Calculated properties

crystal  space group  system  method  remark  result
half-Heusler PdZrGe  -  -  DFT-LDA  doubtful: it includes the strain energy of another functional's geometry  formation energy from the elements -0.83 eV/atom
L12-ordered PtFe3  -  Ti atom occupying a Pt lattice site (TiPt), 1 out of 8  PBEsol+DMFT  -  largest long-lived d-shell local moment in the paramagnetic state 2.211 μB; largest equal-time local magnetic moment of any d shell 2.609 μB
LiPVO4F  P-1  Mo substituting for V (site 1 of 2), 16.7% Mo  HSE06 hybrid DFT  -  calculated largest gap near EF 2.224 eV; calculated electronic gap between occupied and empty levels 2.224 eV; net spin magnetization integrated over the cell 13 μB
tetragonal Al2Mo5W  P-4m2, tetragonal  Mn atom occupying a W lattice site (MnW), 1 out of 4  DFT (PBEsol)  -  substitution energy 0.31 eV
tetragonal PtFr2H2  I4/mmm, tetragonal  Co atom occupying a Pt lattice site (CoPt), 1 out of 5  r2SCAN+rVV10  -  net spin magnetization integrated over the cell 1 μB; largest single-site spin moment (m_max) 1.151 μB
BeZn2Se2Te  P3m1  (11-20) surface, 6.0 Å film  HSE06 hybrid DFT  -  specific surface energy 0.40 J m⁻²
monoclinic In6PSb5  C2, monoclinic  -  r2SCAN meta-GGA  doubtful: the gap is so narrow that the bands may be crossed or inverted  calculated band-gap energy 0.07 eV
Mo2Zn  P-3m1  (10-10) surface, 15.3 Å film  DFT (PBEsol)  -  electron work function 4.03 eV